Calculated properties

Calculations on GeO8SiSn2 in Immm, no. 71 with DFT-PBE yield a volume of 11 Å³/atom.